Simulation summary

Na5TaO5 (C2/c) was studied in r2SCAN meta-GGA, where its mean Bader basin volume (Na) equals 8.8 Å³, its mean Bader basin volume (Ta) equals 11.0 Å³ and its mean Bader basin volume (O) equals 19.1 Å³.
AgZrGe2O7 (#5) was studied in r²SCAN shifted to the HSE06 gap, where its refractive index at 589 nm (at 29° from c) equals 2.19, its refractive index at 589 nm (along b) equals 2.80 and its refractive index at 589 nm (at 43° from a) equals 2.82.
Within r²SCAN+rVV10, C16H15FO4 (#2) is found to have a mean Bader basin volume (C) of 8.8 Å³, a mean Bader basin volume (H) of 6.4 Å³, a mean Bader basin volume (O) of 15.8 Å³ and a mean Bader basin volume (F) of 15.6 Å³.
TaMnFe (#74) was studied in r2SCAN meta-GGA, where its width of hyperbolic range equals 0.00 eV and its mean interband ε2 from 800 to 2500 nm equals 38.
Within r2SCAN meta-GGA, La5Y4Sc (P4/mmm) is found to have a volume of 34.9 Å³/atom.
CrPd14Cu (#123) was studied in r2SCAN meta-GGA, where its states at the Fermi level equals 1.34 per eV per atom.
Within r2SCAN meta-GGA, Pd6GeBi2 (#71) is found to have a mean Bader charge (Pd) of -0.26 e, a mean Bader charge (Ge) of 0.53 e and a mean Bader charge (Bi) of 0.52 e.
Li2RhSi2 (#166) was studied in r2SCAN meta-GGA, where its energy of formation equals -0.55 eV/atom.
Sr3Mg7Pd4 (#12) was studied in r2SCAN meta-GGA, where its mean Bader charge (Sr) equals 1.29 e, its mean Bader charge (Mg) equals 1.14 e and its mean Bader charge (Pd) equals -2.96 e.
Within r²SCAN+rVV10, C13H10Br2N2 (#15) is found to have a distance to the next valence band of 0.00 eV.
TiO2 (titanium(IV) oxide) (#12) was studied in r2SCAN meta-GGA, where its mean Bader basin volume (Ti) equals 6.9 Å³ and its mean Bader basin volume (O) equals 13.0 Å³.
Within r²SCAN+rVV10, KGaPaCl6 (#163) is found to have a magnetisation of 0.040 T.